Simulation summary

CH3C adsorbed on Al/Cu-terminated η2-CuAl(001) (axes b < c < a) / rev-vdW-DF2 / shortest bond from adsorbate C to surface Al 1.95 Å / shortest bond from adsorbate C to surface Cu 2.20 Å / C-C bond length within the adsorbate 1.53 Å / C-H bond length within the adsorbate 1.10 Å